First-principles data

[r2SCAN meta-GGA] Au4CuMg3 (111) (P4/mmm): surface energy = 1.02 J/m²
[DFT-LDA] Ti4AlC3 (P63/mmc), (10-10) surface: surface energy = 2.46 J/m²
[r2SCAN meta-GGA] Ti3Hf2Ge4 (111) (Pnma): surface energy = 1.99 J/m²
[r2SCAN meta-GGA] SrCaYBiO6 (P-1), (1-12) surface: surface energy = 1.18 J/m²
[r²SCAN+rVV10] BeZnS2 (11-20) (R3m): surface energy = 0.65 J/m²
[r2SCAN meta-GGA] GdNiO3 (Pnma), (100) surface: surface energy = 1.45 J/m²
[r²SCAN+rVV10] Cu3Y3Sb4 (100) (I-43d) (remark: may be polar): surface energy = 1.34 J/m²
[r2SCAN meta-GGA] Ti3Zr5Pb8O24 (010) (Pm): surface energy = 0.81 J/m²
[r2SCAN meta-GGA] Zr2N (0001) (P-3m1): surface energy = 1.92 J/m²
[r²SCAN+rVV10] RuTa4 (100) (I4/m): surface energy = 3.27 J/m²
[r²SCAN+rVV10] ZnCu2GeTe2S2 (100) (C2): surface energy = 0.52 J/m²
[r2SCAN meta-GGA] ordered CdTe0.25S0.75 (210) (P-43m) (remark: perhaps lowered by a distortion): surface energy = 0.53 J/m²
[r2SCAN meta-GGA] RhPSe (201) (P2_13): surface energy = 1.48 J/m²
[r2SCAN meta-GGA] MoVTi3 (100) (P2_1/m): surface energy = 2.16 J/m²
[r²SCAN+rVV10] Pt2Nd3 (21-31) (R-3): surface energy = 1.17 J/m²
[r²SCAN+rVV10] Mo7SF48 (Im-3m), (310) surface: surface energy = 0.03 J/m²